DFT results

Sc$_{2}$GeTe$_{4}$ (space group C2/m, no. 12), temperature: 300
functional: Boltzmann equation in PET-MAD, on a structure that the potential relaxed and DFT didn't
average phonon linewidth-to-frequency ratio at 300 K from the Boltzmann transport equation with a machine-learned interatomic potential: 27.07 %